Calculated properties

the reaction Ta(CH3)2Cl* → Ta(CH3)Cl* + CH3* on Si-terminated TaSi2(10-12) | rev-vdW-DF2 (remark: this method missed its lab check; the surface itself rearranges) | activation barrier relative to the adsorbed reactant 0.54 eV
shorted FeCAP made of (001)-oriented Pca21 Hf₀.₅Zr₀.₅O₂ and Pt(110) electrodes, 8 cation layers thick, ordered alloy, fcc Pt strained to match the film, abrupt interfaces, single domain, polarization relative to cubic fluorite | r2SCAN+rVV10 (remark: not checked against measurements) | min. principal electrode strain for lattice matching to the film (tensile > 0) -5.7 % | maximum in-plane principal strain applied to the electrode to match the film (positive for tension) -4.0 %
reduced-density amorphous InGaZnO₄ (ρ = 5.24 g cm⁻³), O atom (bonded to 2 In and 1 Zn at 1.86 to 2.09 Å), sample 4, generated by quenching, no defect introduced | LAK on r2SCAN geometries (remark: such values missed their lab check; a learned potential made the glass) | ¹⁷O quadrupole coupling constant (C_Q) -4.59 MHz
solid NiO (space group Fm-3m), etch reaction NiO(s) + 2 Hacac(g) → Ni(acac)2(g) + H2O(g) | RPBE//r2SCAN+rVV10 (remark: only r2SCAN+rVV10 has a lab check's verdict; another spin state is close in energy) | net reaction energy per atom removed -0.69 eV
the reaction RuO(PhEt)* → RuO* + PhEt* on Ru(0001), PhEt: ethylbenzene | rev-vdW-DF2 (remark: this method missed its lab check; DFT didn't follow the whole path; an earlier saddle may be higher) | activation barrier relative to the adsorbed reactant 0.66 eV
Ga₂O₃ with an amorphous structure, O atom (bonded to 3 Ga at 1.85 to 1.92 Å) (the higher in coupling of 2 such), sample 4, generated by quenching, no defect introduced | r2SCAN meta-GGA (remark: such values missed their lab check; a learned potential made the glass) | ¹⁷O quadrupole coupling constant (C_Q) 6.39 MHz | quadrupolar asymmetry parameter ηQ 0.47
SiH₃Cl adsorbed on the fluorinated m-HfO₂(1̄11) surface with a surface F density of 18.3 nm⁻², intact molecule, surface coverage 0.76 nm^-2 | rev-vdW-DF2//r2SCAN+rVV10 (remark: not checked against measurements; the surface is metastable, as it has a lower form) | E_slab+ads − E_slab − E_ads,free -0.33 eV
gaseous Zr(SiH3)(OMe)3⁻, doublet, anion of: trimethoxo(silyl)zirconium | ωB97X-D3(BJ) | Zr partial atomic charge (Hirshfeld) 0.47 e | net charge on the silyl ligand from Hirshfeld analysis -0.46 e | lowest Hirshfeld charge on a single methoxo ligand -0.36 e | max q_Hirshfeld(OMe ligand) -0.33 e | integrated spin density on the Zr atom (Hirshfeld partitioning) 0.80 | sum of Hirshfeld atomic spin populations over the silyl ligand 0.10
Y,F-codoped t-ZrO₂ (P42/nmc) with 3.12% Y on the cation sublattice and 1.56% F on the anion sublattice, zero external stress, random alloy modelled by one Zr₃₁YO₆₃F SQS | DFT (PBEsol) (remark: not checked against measurements) | shortest axis of the pseudocubic unit cell 5.079 Å | median of the three pseudocubic lattice parameters 5.079 Å | largest pseudocubic lattice parameter 5.186 Å
amorphous indium-zinc oxide (5:1 In:Zn), In atom (bonded to 6 O; 2.58 Å from the defect) at interstitial H (charge -1; as a hydroxyl; nearest metals In at 2.6 Å, In at 2.7 Å, In at 2.8 Å, In at 2.9 Å and In at 2.9 Å) | LAK on r2SCAN geometries (remark: such values missed their lab check, which had only other elements; a learned potential made the glass; it may ionize in a larger cell; metals trap two of the electrons, and in HSE06 such forms are almost never as stable as charge +1; includes a lasting rearrangement of the glass) | C_Q (e²qQ/h) of ¹¹⁵In -158 MHz
clean AlAs (110), reaction Al(CH3)3(g) → Al(CH3)2* + CH3* (dissociative adsorption; Al(CH3)2 goes to the As atom and CH3 to the Al atom) at two bonded surface atoms (bare Al and bare As), periodic surface cell, 1.36 nm² | ωB97M-V//r2SCAN+rVV10 (remark: r2SCAN+rVV10 missed its lab check on barriers) | ΔE‡ (from the adsorbed state) 0.22 eV | TS energy vs. separated reactants -1.38 eV | reverse activation barrier Ea(rev) 0.33 eV | overall energy barrier (largest rise from any state to a later one) 0.22 eV
hafnium zirconium oxide HfZrO₄ (space group Pc, no. 7), missing O atom adjacent to a missing Zr atom (v_{O}–v_{Zr}), polar orthorhombic phase, Hf and Zr in alternate (001) planes, charge -3, spin 1/2, on the O site with 1 Hf and 2 Zr at a mean 2.11 Å, about C1 symmetry, nucleus: O with 2 Hf at 2.13 to 2.22 Å and 2 Zr at 2.13 to 2.33 Å, 2.13 Å from the atom with the most spin | DD-PBE0 on HSE06 geometries | a_iso(¹⁷O) -15.5 MHz | ¹⁷O anisotropic HFCC A_aniso (A∥ = A_iso + 2A_aniso) -5.56 MHz | ¹⁷O nuclear quadrupole coupling e²Qq/h -1.10 MHz | integrated spin magnetization in the atom's Voronoi volume 0.084 electrons
elementary step (CH₃)₂NNH₂* → CH₃N(CH₃)NH* + H* on the N-terminated (101̄1) surface of ε-phase TaN | r2SCAN+rVV10//rev-vdW-DF2 (remark: the same calculation in rev-vdW-DF2 missed its lab check) | activation barrier relative to the adsorbed reactant 0.43 eV | apparent activation energy relative to the gas-phase reactant -1.87 eV
dried amorphous SiO2, with strained, exposed Si and 1.4 free OH per nm², C atom (in C3H7O; bonded to H, O and 2 C) of reacted iPrOH (split into C3H7O (on Si) and H (on O)), coverage 0.69 per nm² | PBEsol ΔSCF on r2SCAN+rVV10 geometries (remark: its lab check passed, but had no case like this; one small patch, and a learned potential made the glass; the surface is metastable, as it has a lower form; other products may be lower) | BE(C 1s) relative to E_vac of the surface prior to adsorption (single-line experimental calibration) 292.56 eV
clean Si(001)-2×1, band of the twist of GeH2 bonded to Ge and Si (one mode per cell) at the reacting site after the step Ge2H6(g) → Ge2H5* + H* (at neighbouring atoms of two dimers in one row (bare Si and bare Si)), 2.4 nm² cell | r2SCAN+rVV10 (remark: not checked against measurements; this method's intensities are noisy on Si and Ge, and weak ones by twofold or more; the product may have lower forms) | integrated IR absorption intensity per cell, polarised along the surface normal 0.9 km/mol
amorphous indium-gallium oxide (1:2 In:Ga), O atom (bonded to 2 In and 1 Ga; to 3 In and 1 Ga without the defect; 3.63 Å from the defect) at an O vacancy holding one H (charge +1; as H on metal; the missing O was bonded to 2 In and 1 Ga; nearest metals Ga at 1.9 Å, In at 2.2 Å, In at 2.4 Å, Ga at 3.0 Å and Ga at 3.4 Å) | HSE06 on r2SCAN geometries (remark: such values missed their lab check; a learned potential made the glass) | ¹⁷O quadrupole coupling constant (C_Q) 5.45 MHz